LaRh$_2$Zn$_5$ (Immm), (010)-oriented surface, 3.7 Å thick layer; r2SCAN meta-GGA; mean nearest-neighbour (NN) spacing 2.581 Å; geometric slab thickness excluding atomic radii 2.541 Å; shortest interatomic distance d$_{min}$ 2.521 Å
Ba$_2$Ca$_2$PBiO (I4mm), strontium-for-barium substitution (6-fold site), substitution level 1/10; DFT-LDA (remark: doubtful: it includes the strain energy of another functional's geometry); ΔE$_{sub}$ -0.06 eV